rubidium cadmium arsenide RbCdAs (Pnma)
functional: r2SCAN+rVV10
calculated E<sub>g</sub> (direct): 0.13 eV

indium niobium fluoride InNbF<sub>8</sub> (Cmmm)
functional: r2SCAN+rVV10
magnetic moment: 0.00 μB per atom